Simulation summary

At the HSE06+D3(BJ) level, TaPt2SSe5 (P3m1) shows a compression modulus of 59 GPa. At the MACE-MPA-0+D3(BJ) (machine-learned potential) level, CdZn4S2Te3 (R3m) shows a compression modulus of 52 GPa. According to hybrid DFT (HSE06), ScIrCoIn (F-43m) has a compression modulus of 170 GPa. At the Stillinger-Weber (force field) level, Cd3ZnSTe3 (P3m1) shows a compression modulus of 49 GPa. According to DFT (PBEsol), BaLuO6I (P312) has a compression modulus of 80 GPa. At the rigid-ion Morse (force field) level, Ca3GeO5 (P-43m) shows a compression modulus of 93 GPa. According to MACE-MPA-0 (machine-learned potential), Rb2In2PbSn (P4mm) has a compression modulus of 13 GPa. According to DFT (PBEsol), Ca4Se3Te (I4/mmm) has a compression modulus of 48 GPa. According to PET-OMAD-S (machine-learned potential), TaCo2Al (P4/mmm) has a compression modulus of 200 GPa. According to DFT (PBEsol), CdZr2N (R-3m) has a compression modulus of 130 GPa. At the DFT (PBEsol) level, Mn2InB2 (Cmmm) shows a compression modulus of 203 GPa. According to Stillinger-Weber (force field), Hg7SeTe6 (R3m) has a compression modulus of 43 GPa. At the DFT (PBEsol) level, SiGe3N4O2 (P1) shows a compression modulus of 112 GPa. According to DFT (PBEsol), LaGaF6 (R-3) has a compression modulus of 5 GPa. At the DFT (PBEsol) level, Cs2Ni4Se3S (Amm2) shows a compression modulus of 39 GPa. At the DFT (LDA) level, CdSn2ZnO4 (Pm) shows a compression modulus of 69 GPa.